Simulation summary

Calculations on Sc8YGaN10 (space group P2/m) with DFT-PBEsol yield an enthalpy of mixing ΔH_mix from the R-3m end members Sc4GaN5 and Sc4YN5 of 19.77 meV/atom.